Calculated properties

- 2H-BaMnO3 in #194, (11-20) facet, 8.6-Å-thick slab: DFT-PBEsol (remark: not the ground state) magnetization M 0.58 Bohr magnetons per atom
- zinc-blende InAs in #216, neutral indium monovacancy, 32-atom host supercell, In-rich regime: DFT-PBE E_f 3.39 eV
- fcc Cd: DFT-PBEsol (remark: doubtful) average DOS within approximately ±0.4 eV of the Fermi level 0.373 states/eV per atom
- B3 TiC, nitrogen incorporated on the carbon sublattice, 25% N doping: DFT-PBEsol (remark: doubtful) net spin magnetisation per cell 0.053 Bohr magnetons, largest local magnetic moment (spin contribution) 0.007 Bohr magnetons
- rhombohedral ordered In1.5Ga0.5O3 in #146, silicon incorporated on the gallium sublattice, sublattice concentration 1/4: DFT (LDA) unit-cell edge length a 5.340 Å, lattice parameter c 14.04 Å, average distance from the impurity site to the 6 nearest atoms 1.837 Å, change in average atomic volume -0.508 %
- tetragonal Hf2GeSiO8 in #82, neutral hafnium monovacancy (site 2 of 2), supercell size: 24 atoms: DFT-PBEsol mean outward NN displacement Δr around the defect 0.196 Å, maximum host-atom displacement 0.558 Å
- tetragonal ZrCuSi2 in #129, hafnium incorporated on the zirconium sublattice, 25% Hf doping: AM05 average DOS within approximately ±0.4 eV of the Fermi level 0.363 states/eV per atom
- NbWS4 in P-6m2, neutral W-on-Nb antisite, 24-atom cell: PBE+D3(BJ) (remark: doubtful) average DOS within approximately ±0.4 eV of the Fermi level 0.286 states/eV per atom
- hexagonal CaZn5 in #191: PET-OMat-S (machine-learned potential) V/N 17.9 A^3/atom
- orthorhombic Hf6ZrTiO16 in #38: DFT-PBE (remark: doubtful) electron effective mass 3.76 mₑ
- In2GaAlSb4 in Pmm2: DFT (LDA) θD^el 230.0 K
- wurtzite GaN: PBE+D3(BJ) calculated largest spacing between adjacent energy levels near the Fermi level 1.770 eV, calculated energy of the lowest unoccupied state relative to the highest occupied state 1.770 eV [lab value: band gap 3.4 eV (2H)]
- tetragonal Ba2TiO4 in #139: DFT-PBE calculated minimum direct energy gap 1.987 eV
- orthorhombic Ca2CdGe in #69, hafnium incorporated on the calcium sublattice (14-fold site), 25% Hf doping: DFT-r2SCAN (remark: doubtful: the average over energy may be far from the value at the Fermi level itself, and can even change the other way) average DOS within approximately ±0.4 eV of the Fermi level 0.396 states/eV per atom
- 6H-SiC in #186, phosphorus incorporated on the silicon sublattice (site 1 of 3), 16.7% P doping: DFT (LDA) calculated energy of the lowest unoccupied state relative to the highest occupied state 0.000 eV
- orthorhombic TaTi3Si3Ge in #25, neutral silicon-on-titanium antisite defect (site 3 of 3), pure-element reservoirs, 32-atom supercell: DFT-r2SCAN E_f 1.66 eV